{"compound": "the transition state of the gas-phase silylation Rh(EtCp)(chd) + SiH4 → Rh(SiH3)(chd) + EtCpH", "system": "singlet path, step 2 of 2; EtCpH: 1-ethylcyclopentadiene, chd: 1,3-cyclohexadiene", "method": "ωB97X-D3(BJ)", "length of the Rh–C bond that is cleaved in the reaction [Å]": 2.18, "Mayer bond order for the rhodium–carbon bond that undergoes cleavage in the reaction": 1.60, "length of the H–Si bond that is cleaved in the reaction [Å]": 2.83, "Mayer bond order for the hydrogen–silicon bond that undergoes cleavage in the reaction": 0.03, "d(Rh–Si) for the bond formed by the reaction [Å]": 2.28, "Mayer bond order of the new Rh–Si bond made by the reaction": 0.95}
{"compound": "reactant complex of the gas-phase protolysis Rh(CH2CHCHCH2)Cp + HCOOH → Rh(CH2CHCHCH2)(HCOO) + CpH", "system": "S = 0", "method": "ωB97X-D3(BJ)", "length of the Rh–C bond that is cleaved in the reaction [Å]": 2.20, "Mayer bond order for the rhodium–carbon bond that undergoes cleavage in the reaction": 1.98, "length of the H–O bond that is cleaved in the reaction [Å]": 0.99, "Mayer bond order for the hydrogen–oxygen bond that undergoes cleavage in the reaction": 0.89, "d(Rh–O) for the bond formed by the reaction [Å]": 3.43, "Mayer bond order of the new Rh–O bond made by the reaction": 0.00}